Ba6Mg11F34 (P-1, triclinic) by r2SCAN → highest infrared-active longitudinal optical mode frequency 586 cm^-1
K2TiSi6O15 (P-1, triclinic) by r2SCAN → highest infrared-active longitudinal optical mode frequency 1218 cm^-1
Mg14NiAlO16 (Pmmm) by r²SCAN+U and HSE06 → highest infrared-active longitudinal optical mode frequency 797 cm^-1
SmSF (P4/nmm, tetragonal) by r2SCAN → highest infrared-active longitudinal optical mode frequency 417 cm^-1
ZnGaAlTe3Se (P1) by r²SCAN and r²SCAN+rVV10 → highest infrared-active longitudinal optical mode frequency 356 cm^-1
BaLa4Si3O13 (P6_3, hexagonal) by r2SCAN → highest infrared-active longitudinal optical mode frequency 982 cm^-1
Li2P2S6 (C2/m, monoclinic) by r2SCAN → highest infrared-active longitudinal optical mode frequency 671 cm^-1
Sr2SnS4 (Ama2) by r²SCAN and r²SCAN+rVV10 → highest infrared-active longitudinal optical mode frequency 381 cm^-1
HfTiO4 (P-1, triclinic) by r2SCAN → highest infrared-active longitudinal optical mode frequency 831 cm^-1
HgZnTe2 (Pmn2_1, orthorhombic) by r²SCAN and r²SCAN+rVV10 → highest infrared-active longitudinal optical mode frequency 191 cm^-1
YAs3O9 (Cc, monoclinic) by r2SCAN → highest infrared-active longitudinal optical mode frequency 1022 cm^-1
LuGaO3 (P6_3cm, hexagonal) by r2SCAN → highest infrared-active longitudinal optical mode frequency 715 cm^-1